Calculated properties

Ta2TiC3 (P-3m1), B substituting for C (next to 3 Ta and 3 Ti), 1 in 12 / MACE-MPA-0 (machine-learned potential) / substitution energy 0.5 eV
ordered Zr0.5Ti0.5O2 (C2/m), vanadium-on-Ti substitution, 1 out of 6 / DFT-PBE (remark: doubtful: it includes the strain energy of another functional's geometry) / substitution energy 2.3 eV
HfSrSb2 (R-3m), Se-on-Sb substitution (Se_Sb), 1 out of 14 / DFT-PBEsol / substitution energy -1.4 eV
LaCuGa3 (I4mm), Ag substituting for Cu, 1 in 5 / r²SCAN+rVV10 (remark: doubtful: it includes the strain energy of another functional's geometry) / substitution energy 0.4 eV
ordered In0.5Al0.5As0.5Sb0.5 (R3m), Se-on-As substitution (Se_As), 1 out of 7 / DFT-PBEsol / substitution energy 0.2 eV
NiPt5Ge3Si (Amm2), Sb-on-Ge substitution (Sb_Ge) (7-fold site), 1 out of 9 / DFT (LDA) (remark: doubtful: it includes the strain energy of another functional's geometry) / substitution energy 0.7 eV
ordered Al0.5InGa0.5O3 (P-6m2), Zn-on-In substitution (Zn_In), 1 out of 6 / DFT-PBE / substitution energy 2.3 eV
WZrC (P3m1), Mo-on-Zr substitution (Mo_Zr), 1 out of 9 / PET-OMat-S (machine-learned potential) / substitution energy 0.8 eV
Al7P2As2Sb3 (Cm), Si-on-As substitution (Si_As) (site 1 of 2), 1 out of 6 / PET-OMat-S (machine-learned potential) / substitution energy 1.6 eV
InScYN3 (P3m1), Sn-on-Sc substitution (Sn_Sc), 1 out of 4 / DFT-PBEsol / substitution energy 5.1 eV
Ru2YSi2 (I4/mmm), La-on-Y substitution (La_Y), 1 out of 5 / PET-OMat-S (machine-learned potential) / substitution energy 0.2 eV
Zr6CN3 (R3), Cl-on-N substitution (Cl_N) (site 3 of 3), 1 out of 12 / DFT-PBE / substitution energy 2.2 eV
CrMoCN (P-6m2), Si substituting for C, 1 in 8 / DFT-PBEsol / substitution energy 2.2 eV
Zn4RbAs3 (P4/mmm), Sr-on-Rb substitution (Sr_Rb), 1 out of 4 / DFT-PBEsol / substitution energy -0.5 eV
ordered Hf0.25Zr0.5Ti0.25O2 (Fmm2), Cl-on-O substitution (Cl_O) (4-fold site), 1 out of 16 / MACE-MPA-0 (machine-learned potential) / substitution energy 3.1 eV
ordered WS0.5Se1.5 (P3m1), As-on-Se substitution (As_Se) (site 2 of 3), 1 out of 12 / LAK (remark: doubtful: it includes the strain energy of another functional's geometry) / substitution energy 1.5 eV
ordered WS1.25Te0.75 (Cm), Ta-on-W substitution (Ta_W) (next to 5 S and 1 Te), 1 out of 8 / PBE+D3(BJ) / substitution energy -1.0 eV
ordered Ga0.5Al1.5O3 (R3), Zn-on-Ga substitution (Zn_Ga), 1 out of 4 / RPBE (remark: doubtful: it includes the strain energy of another functional's geometry) / substitution energy 2.4 eV
matlockite-type PbFBr, Cl-on-Br substitution (Cl_Br), 1 out of 8 / DFT-PBEsol / substitution energy -0.2 eV
Cu2HgSiSe4 (I-4), Bi substituting for Si, 1 in 4 / vdW-DF (remark: doubtful: it includes the strain energy of another functional's geometry) / substitution energy 0.9 eV
ordered W0.5Mo0.5Te2 (P2_1/m), Bi-on-Te substitution (Bi_Te) (site 3 of 4), 1 out of 16 / r²SCAN+rVV10 (remark: doubtful: it includes the strain energy of another functional's geometry) / substitution energy 1.1 eV
NiMoP (P-62m), Co-on-Ni substitution (Co_Ni), 1 out of 9 / DFT (r2SCAN) (remark: doubtful: it includes the strain energy of another functional's geometry) / substitution energy 0.0 eV
ordered AlP0.25As0.25Sb0.5 (R3m), Ge-on-P substitution (Ge_P), 1 out of 4 / DFT-PBE / substitution energy 1.4 eV
fluorite-type LuH2 (Fm-3m), Y-on-Lu substitution (Y_Lu), 1 out of 8 / r²SCAN+SOC / substitution energy -0.1 eV